First-principles data

transition-state theory on HSE06-D3(BJ)//r2SCAN+rVV10 gives MoO2Cl2 adsorbed on a full inhibitor layer of butanethiol (bound by BuSH + OH* → C4H9S* + H2O; 4.1 per nm²), less one molecule per cell, on amorphous WO3 with an OH density of 4.1 nm⁻², as a model of native W oxide (1.46 nm² supercell) (remark: not checked against measurements; one patch of a glass that a learned potential made; with estimated vibrations) a Arrhenius activation energy of molecular desorption (400 °C) of 0.99 eV, a log10 of the rate constant of molecular desorption in s⁻¹ (250 °C) of 8.4, a log10 of the rate constant of molecular desorption in s⁻¹ (400 °C) of 10.6 and a log10 of the rate constant of molecular desorption in s⁻¹ (550 °C) of 11.9.
PBEsol with a finer k-mesh on r2SCAN+rVV10 geometries predicts that a shorted MIM capacitor with a wurtzite AlN(0001) layer and SrIrO3(001) electrodes (SrO termination) (single-domain ferroelectric 8 cation planes thick, misfit taken up by straining cubic perovskite SrIrO3, abrupt interfaces) (remark: the same calculation in HSE06 missed its lab check; an electrode reconstructed; carriers spilled into the film in r2SCAN+rVV10, so barriers and fields reflect a pinned band edge, not the interface) has an electron barrier (interface that the polarization points away from) of 4.33 eV, an electron barrier (interface that the polarization points toward) of 1.60 eV, a hole barrier (interface that the polarization points away from) of -0.22 eV and a hole barrier (interface that the polarization points toward) of 2.52 eV.
r2SCAN-D4/SMD//B3LYP-D4 with 12 explicit outer waters predicts that the displacement of 2 H2O from [Pt(H2O)4]²⁺(aq) by C2O4²⁻(aq) to form [Pt(C2O4)(H2O)2](aq) (ligand, in any protonation state: oxalate) (remark: the same calculation in ωB97M-V/SMD missed its lab check; the method's mean absolute error on like measurements is 1.9 log units) has a log10 of the binding constant at 25 °C of 11.0.
LAK on r2SCAN geometries predicts that an O atom (bonded to 2 In and 2 Zn; 3.51 Å from the defect) at interstitial H (charge -1; as a hydroxyl; nearest metals Zn at 2.3 Å, Zn at 2.4 Å, Zn at 2.5 Å, Zn at 2.7 Å and Zn at 2.9 Å) in indium zinc oxide (amorphous, 1 In per 3 Zn) (remark: such values missed their lab check; a learned potential made the glass; it may ionize in a larger cell; metals trap two of the electrons, and in HSE06 such forms are almost never as stable as charge +1; includes a lasting rearrangement of the glass) has a quadrupole coupling C_Q of ¹⁷O of 1.70 MHz.
transition-state theory on ωB97M-V//PBE0-D3(BJ) predicts that the gas-phase reaction InH2(iBu) → InH + isobutane (remark: not checked against measurements; unsure, as CCSD(T) disagrees) has a log10 of the high-pressure rate constant in s⁻¹ (200 °C) of -12.1, a log10 of the high-pressure rate constant in s⁻¹ (300 °C) of -7.7 and a log10 of the high-pressure rate constant in s⁻¹ (400 °C) of -4.5.
scalar-relativistic r2SCAN gives the Zr–Nb pair (neutral atoms, isolated) (head-on impact, CM-frame energies, lowest electronic state obtained) (remark: not checked against measurements; r2SCAN's free Zr atom has a configuration that isn't the lowest in CCSD(T)) a distance of closest approach (at 1 eV) of 1.719 Å, a distance of closest approach (at 3 eV) of 1.664 Å, a distance of closest approach (at 10 eV) of 1.541 Å, a distance of closest approach (at 30 eV) of 1.367 Å, a distance of closest approach (at 100 eV) of 1.133 Å and a distance of closest approach (at 300 eV) of 0.905 Å.
DFT-r2SCAN gives an In atom (bonded to 6 O; 3.53 Å from the defect) at interstitial H (charge +1; as a hydroxyl; nearest metals In at 2.6 Å, In at 2.6 Å, In at 2.8 Å, In at 2.8 Å and In at 3.5 Å) in In2O3 with an amorphous structure (remark: such values missed their lab check, which had only other elements; a learned potential made the glass) a quadrupole coupling C_Q of ¹¹⁵In of 145 MHz and a field-gradient asymmetry η of 0.38.
scalar-relativistic CCSD(T) predicts that the Ne–Rh pair (neutral atoms, isolated) (head-on impact, CM-frame energies, lowest electronic state obtained) (remark: not checked against measurements; less sure, as one determinant describes the pair poorly) has a distance of closest approach (at 3 eV) of 1.712 Å and a distance of closest approach (at 100 eV) of 0.922 Å.
r2SCAN+rVV10 gives a free-standing cubic (P-43m) HfO2(111) slab with 5 cation layers (at -6% biaxial strain, bare, held to its symmetry) (remark: not checked against measurements; keeps its phase only while its symmetry is held) a mean bond length of O bound to 3 cations (at the polarization's negative face) of 2.14 Å, a mean Bader charge of O bound to 3 cations (at the polarization's negative face) of -1.33 e, a mean bond length of O bound to 4 cations (at the polarization's negative face) of 2.20 Å and a mean Bader charge of O bound to 4 cations (at the polarization's negative face) of -1.33 e.
HSE06//r2SCAN+rVV10 gives AlN(10-10), with one F on each top Al and one H on each top N, after replacing 1.1 N per nm² by 3 F each (0.93 nm² surface cell) (remark: a rebuilt layer, which a real surface needn't reach) a shift of the vacuum level from the unmodified surface (against the potential deep in the slab) of 0.36 eV.
rev-vdW-DF2 predicts that substitutional Zr on the W site with an adjacent H adatom in freestanding single-layer 2H-WSe2 (remark: the same atoms are lower as another defect; such values missed their lab check) has a transition level above valence band (0/-1) of 0.49 eV, a transition level below conduction band (0/-1) of 1.11 eV and a transition level relative to the vacuum level (0/-1) of -4.82 eV.
r2SCAN+rVV10 predicts that the reaction Et* → CH2=CH2* + H* (ligand's decomposition on a metal; following C2H6 → Et* + H) on Cu(111) clean surface (0.88 nm² surface cell) has a C-H distance at the transition state (a bond that the reaction breaks) of 1.58 Å and a lower bound on the transition state's imaginary frequency of 1006 cm-1.
DFT-r2SCAN gives InGaZnO4:W (R3m, 25% substitution on the Zn site, [W] = 3.1×10²¹ cm⁻³) (crystalline, separate Ga and Zn layers, periodic dopants (q = 0, site sym. m), undoped r2SCAN cell, w/o SOC) (remark: not checked against measurements; another form is close in energy, and other methods may prefer it; its carriers are neither clearly free nor bound) a shift of the conduction band edge on doping (aligned at the host's cores) of -0.169 eV, a spectral weight kept by the conduction band edge of 86 %, a share of the conduction band edge on W of 5.9 % and a spin splitting of the conduction band edge (minority minus majority) of 0.247 eV.
binary-encounter-Bethe (BEB) theory on Hartree-Fock orbitals with an ωB97M-V threshold gives gaseous InCl2(dmae) (name: dichloro(2-dimethylaminoethoxo)indium) (remark: not checked against measurements) a total electron-impact ionization cross section at 10 eV of 0.0489 Å², a total electron-impact ionization cross section at 12 eV of 0.327 Å², a total electron-impact ionization cross section at 15 eV of 2.34 Å², a total electron-impact ionization cross section at 20 eV of 6.90 Å², a total electron-impact ionization cross section at 30 eV of 14.0 Å² and a total electron-impact ionization cross section at 50 eV of 20.6 Å².
r2SCAN+rVV10//rev-vdW-DF2 predicts that CH3C(C)NH2 adsorbed on the Co (0001) facet (remark: the same calculation in rev-vdW-DF2 missed its lab check) has a formation energy (against CH4(g), NH3(g) and H2(g)) of 3.20 eV.
rev-vdW-DF2 predicts that Nb on Mo's site beside O on S's site in free-standing monolayer 2H-MoS2 (remark: not checked against measurements) has a formation energy when neutral (from bcc Nb, O2 gas, bcc Mo and α-S) of -1.88 eV.